Computed values

Formula; Case; Theory; Remark; Ek of HCl normal to the surface (t = 292.3 fs) [eV]; Ek of HCl normal to the surface (t = 347.8 fs) [eV]; Ek of HCl normal to the surface (t = 406.3 fs) [eV]
HCl-modified monoclinic HfO2(-111) (10.7 HCl/nm², starting from the bare surface); recoil ejection of HCl from the surface, HCl launched outward along the normal with 0.4301 eV, all its atoms at one velocity, no covalent anchoring, Cl sitting 2.95 Å lower than the highest atom, cell area 1.31 nm², 0 K, one run; r2SCAN molecular dynamics; may be off, as the trajectory didn't conserve energy well; 0.17; 0.15; 0.13